| formula | system | functional | remark | closest As-Co separation at the solute atom [Å] | closest As-Si separation at the solute atom [Å] | Bader charge of solute As [e] | Hirshfeld magnetic moment of the As solute [μ_B] | arsenic solute atomic volume from Voronoi analysis [Å^3] |
|---|---|---|---|---|---|---|---|---|
| As_Si at the CoSi$_2$(111)/3C-SiC(111) coincidence interface with Si termination on both sides | most stable site, one solute atom per 1.10 nm², matched at 9:13 surface cells, rotated by 13.9°, SiC strained by 1.5% and 1.5% | r2SCAN | an idealized interface, with no sites tried inside the SiC | 2.29 | 2.36 | -0.63 | 0.00 | 15.3 |